Simulation summary

[PET-OMat-S (machine-learned potential)] VRe (space group P21/m), +1.5% shear strain between [010] and [100]: energy relative to the unstrained cell = 1.280 meV/atom, shear stress = 1.917 GPa
[HSEsol] ordered W0.75Mo0.25S0.5SeTe0.5 (space group No. 156): theoretical smallest direct gap = 0.514 eV
[r²SCAN] Nb2TaN3 (space group No. 155): shear modulus (Hill average) = 239.3 GPa, Young's modulus (Hill average) = 581.7 GPa, elastic constant C11 = 630.4 GPa, elastic constant C12 = 209.6 GPa, elastic constant C13 = 142.1 GPa, elastic constant C33 = 828.2 GPa
[r²SCAN] Fe2BaAs4O14 (space group No. 15) (remark: not the ground state; doubtful): electron effective mass = 4.95 electron masses